Simulation summary

We ran r2SCAN + one-dimensional multiphonon theory with HSE06 coupling on a F interstitial (F_i) in InGaZnO4 (IGZO) (P2/m, No. 10) (ordered cation arrangement, net magnetization 1 μB (q = 0), 0 μB (q = -1)) (remark: other routes probably dominate; such values missed their lab check badly, and real capture can be far faster) and found that its direct multiphonon capture cross-section at 300 K (electron capture at charge 0) is 5.5e-17 cm².
We ran HISS + one-dimensional multiphonon theory with HSE06 coupling on a Rh interstitial (Rh_i) in 4H-silicon carbide (overall spin moment 1 μB when the defect charge is +2, 2 μB when it is +1) (remark: the spin is unsure; the carrier changes its orbital on the way; from an extrapolated curve; such values missed their lab check badly, and real capture can be far faster) and found that its direct multiphonon capture cross-section at 300 K (hole capture at charge +1) is 2.3e-20 cm².
When a C interstitial (C_i) in β-silicon nitride (μ_tot(q = -1) = 1 μB, μ_tot(q = -2) = 0 μB, q = -1 in a metastable atomic configuration) is calculated with r2SCAN + one-dimensional multiphonon theory with HSE06 coupling (remark: from an extrapolated curve; other routes probably dominate; near or past the s-wave limit, so it only shows fast capture; depends on where the coupling is taken; such values missed their lab check badly, and real capture can be far faster), the direct multiphonon capture cross-section at 300 K (hole capture at charge -2) is 5.4e-14 cm².
We ran r2SCAN + one-dimensional multiphonon theory with HSE06 coupling on a defect pair of a H interstitial and C replacing O (H_i–C_O) in monoclinic hafnia (O sublattice position coordinated by 4 Hf atoms, mean separation 2.20 Å, total spin magnetization 1 μB (charge state -2), 0 μB (charge state -3)) (remark: one charge is never the lowest (negative U); the pair isn't bound at some charges; the host also self-traps holes; from an extrapolated curve; other routes probably dominate; such values missed their lab check badly, and real capture can be far faster) and found that its direct multiphonon capture cross-section at 300 K (hole capture at charge -3) is 3.2e-21 cm².
When a defect pair of a missing N atom and Ca replacing Ga (v_N–Ca_Ga) in wurtzite gallium(III) nitride (P6_3mc, No. 186) (overall spin moment 0 μB when the defect charge is +2, 1 μB when it is +1) is calculated with HISS + one-dimensional multiphonon theory with HSE06 coupling (remark: such values missed their lab check badly, and real capture can be far faster), the direct multiphonon capture cross-section at 300 K (hole capture at charge +1) is 1.1e-17 cm².
When a defect pair of a missing O atom and a missing O atom (v_O–v_O) in beta-gallium(III) oxide (O sites: CN = 3 to Ga, d_avg = 1.91 Å, and CN = 3 to Ga, d_avg = 1.87 Å, M = 1 μB (q = +1), 0 μB (q = 0), metastable at q = 0) is calculated with r2SCAN + one-dimensional multiphonon theory with HSE06 coupling (remark: one charge is never the lowest (negative U); the host also self-traps holes; such values missed their lab check badly, and real capture can be far faster), the direct multiphonon capture cross-section at 300 K (hole capture at charge 0) is 2.7e-20 cm².
When a defect pair of a Na interstitial and a substitutional Pt atom (Na_i–Pt_Si) in diamond cubic silicon (overall spin moment 1 μB when the defect charge is 0, 0 μB when it is -1) is calculated with DD-r2SCAN + one-dimensional multiphonon theory with HSE06 coupling (remark: the spin is unsure; such values missed their lab check badly, and real capture can be far faster), the direct multiphonon capture cross-section at 300 K (electron capture at charge 0) is 1e-15 cm².
When Os on Si's site in alpha-quartz SiO2 (P3221) (net spin 3 μB at charge -1 and 2 μB at charge -2, in a metastable form at charge -2) is calculated with r2SCAN + one-dimensional multiphonon theory with HSE06 coupling (remark: the carrier changes its orbital on the way; the repulsion is overstated; depends on where the coupling is taken; such values missed their lab check badly, and real capture can be far faster), the direct multiphonon capture cross-section at 300 K (electron capture at charge -1) is 5.7e-24 cm².